Computed values

DFT-PBEsol gives neutral antisite vanadium on the Ge sublattice in cubic V₆WGe (Pm3̄) (cell size N_atoms = 32) an average DOS within approximately ±0.4 eV of the Fermi level of 1.007 states/eV per atom. HSEsol gives a neutral missing Ni atom (next to 2 Hf, 9 Ni and 1 P) in monoclinic HfNi₁₁P (C2/m) (cell size N_atoms = 26) an average DOS within approximately ±0.4 eV of the Fermi level of 0.644 states/eV per atom. DFT-HSE06 gives a Te substitutional on Sb in triclinic Ga₄P₃Sb (P1) (site fraction 1/4) a substitution energy E_sub of 0.7 eV. DFT-r2SCAN gives rhombohedral Mg₂Hf₂Pt₃ (R3m) a unit-cell edge length a of 4.517 Å and a unit-cell edge length c of 21.98 Å. DFT-HSE06 gives hexagonal PbGe₅Se₆ (P6̄2m) a theoretical energy band gap of 0.0 eV. PET-OMAD-S (machine-learned potential) predicts that hexagonal InVSe₂ (P6̄m2) has a lowest zone-center optical phonon frequency (negative if imaginary) of 11.74 cm-1. r2SCAN+D3(BJ) gives monoclinic SnWMoSe₃S₃ (Cm) a D_calc of 6.366 g cm⁻³, a mean NN distance of 2.475 Å, a unit-cell edge length a of 16.24 Å, a unit-cell parameter b of 3.365 Å, a unit-cell edge length c of 7.422 Å and a β angle of the conventional unit cell of 109.8 degrees. DFT-r2SCAN gives the (101) surface of In2AlTe4 (I-42m) (11.3 Å film) an ionization energy of 5.0 eV. DFT-r2SCAN predicts that an Ir substitutional on Ti (3-fold site) in rhombohedral Ti₈C₅ (R3̄m) (site fraction 1/16) has a substitution energy E_sub of 0.9 eV. DFT-r2SCAN gives neutral antisite Sc on the Al sublattice in tetragonal Mg₃Sc₄Al (P4/mmm) (32-atom simulation cell, with respect to the elemental phases) a defect formation energy of 1.4 eV. DFT-r2SCAN gives tetragonal HfSiO₄(110) surface (I4₁/amd) (d_slab = 4.6 Å) an ionization energy of 8.2 eV. r2SCAN-L predicts that As substituting for Ge (5-fold site) in La3Pd4Ge4 (C2/m) (1 in 12) has an average DOS within approximately ±0.4 eV of the Fermi level of 0.638 states/eV per atom. DFT-PBEsol gives tetragonal Mg₅Pd₄Sn (P4/mmm) a bulk modulus K of 81 GPa. DFT-r2SCAN predicts that tetragonal LaOs₂GaCuC (P4mm) has an average volume per atom of 16 Å³ per atom. r2SCAN+D3(BJ)-ATM gives monoclinic HfZrSeTe₃ (Cm) an average DOS within approximately ±0.4 eV of the Fermi level of 0.184 states/eV per atom. WC predicts that the (11-20) surface of MgPbSnSe3 (P3m1) (4.1 Å film) has an electron affinity (EA) of 3.3 eV. DFT-HSE06 gives tetragonal FeIr₂Ni (I4̄m2) an average DOS within approximately ±0.2 eV of the Fermi level of 0.406 states/eV per atom, a spin polarisation of the electronic states near the Fermi level of 36.84 % and a largest on-site spin moment of 3.440 μ_B. DFT-PBEsol predicts that a Hf substitutional on Ti (site 2 of 4) in tetragonal Ti₄ZnGa₁₁ (P4mm) (dopant: Hf, 12.5%) has an average DOS within approximately ±0.4 eV of the Fermi level of 0.299 states/eV per atom. rVV10 predicts that a two-dimensional structure of rhombohedral MgPSe₃ (R3̄) (1-layer) has a harmonic average of the effective mass of holes over crystal directions of 0.554 m₀. HISS+SOC predicts that trigonal Ga₃AlPAs₃(112̄0) surface (P3m1) (d_slab = 7.9 Å) has an ionization energy of 6.0 eV. DFT-r2SCAN gives tetragonal Ta₈Co(110) surface (I4/mmm) (d_slab = 20.3 Å) an average DOS within approximately ±0.2 eV of the Fermi level of 0.908 states/eV per atom. r2SCAN+rVV10 gives a sheet of AgBSe2 (P-1) (2 layers) an ionization energy of 5.7 eV. M05-2X predicts that a vanadium substitutional on Zr in cubic MgZrF₆ (site fraction 1/4) (remark: doubtful: the run may have ended in a false, metastable or unconverged electronic or spin state) has a theoretical largest spacing between adjacent energy levels near the Fermi level of 3.822 eV and a theoretical energy of the lowest unoccupied state relative to the highest occupied state of 0.000 eV. HISS+SOC predicts that Mg2Cd3S5 (Imm2) has a theoretical energy band gap of 3.2 eV.